Rb2ZnGeTe4 (space group I-42m) / DFT-r2SCAN / bulk elastic modulus 19 GPa
AcGaO₃ (space group Pm3̄m) / HSE06 with spin-orbit coupling where it matters, at 300 K / conduction-band DOS effective mass from HSE06 0.28 m_0
ordered Hf₁.₇₅Ti₀.₂₅CN₄ (space group P3m1) / r2SCANh / cell volume per atom 12.1 A^3/atom
(110)-oriented BiCu₂O₄ surface (space group I4₁/a) / DFT-r2SCAN / surface energy σ 0.88 J/m2
Ti₃N (space group R3̄c) / DFT-r2SCAN / bulk elastic modulus 167 GPa
Mg₃NiGa₃ (space group P6̄2m) / DFT-r2SCAN / mass per unit volume 4.49 g/cm³ / E_hull (compound itself excluded from the hull) 162 meV atom⁻¹ / E_coh per atom 2.72 eV/atom / Fermi-level density of states 0.43 per eV per atom
NdCr₂Ge₂N (space group P4/mmm) / DFT-r2SCAN / shear modulus 75 GPa / Young's modulus of elasticity 187 GPa
CaPtF₆ (space group R3̄) / DFT-HSE06 / calculated electronic band gap 4.96 eV
Cu4SiP8 (space group I41/a), (100) surface / DFT-r2SCAN / surface energy σ 0.81 J/m2
ordered ZrI₁.₅Cl₁.₅ (space group Amm2) / DFT-HSE06 / calculated electronic band gap 0.81 eV
La17Bi6InO36 (space group P1) / r2SCANh / magnetic moment per atom 0.00 Bohr magnetons per atom
Hf₄AgZn (space group P4/mmm) / DFT-r2SCAN / cell volume per atom 20.0 A^3/atom
Nb₂Cu₃Ga (space group P6₃/mmc) / DFT-r2SCAN (remark: the magnetic order is undecided) / magnetic moment per atom 0.22 Bohr magnetons per atom
Sr₂TmBiO₆ (space group P2₁/c) / DFT-r2SCAN / cell volume per atom 14.6 A^3/atom
dolomite-type SrSn(BO3)2 (space group R-3) / r2SCAN+U ΔSCF, scaled to measurement / estimated energy of the first Ce³⁺ 4f–5d absorption band 3.99 eV
Sc₁₁Nb₃O₂₄ (space group P1), Sr-for-Sc substitution (SrSc) / r2SCAN, against HSE06's band edges / donor depth below Ec 4.01 eV / energy of the defect's acceptor level (E_VBM = 0) 1.04 eV / deepest defect level measured from the nearest band edge 1.04 eV